Computed values

compound; symmetry; system; theory; remark; nearest-neighbor Zn-O distance (charge state -1) [Å]; distance of the Zn atom from the lattice site, charge -1 [Å]; nearest-neighbor Zn-O distance (charge state -4) [Å]; distance of the Zn atom from the lattice site, charge -4 [Å]
WO3; P21/c, No. 14; zinc substituting for tungsten (ZnW); DD-RSH-CAM; this charge state isn't settled; 1.90; 0.51; 1.98; 0.08